{"formula": "TiTeSe", "sg": "P3m1", "xc": "HSE06 with spin-orbit coupling", "Eg(HSE06) − Eg(HSE06+SOC) [eV]": 0.00}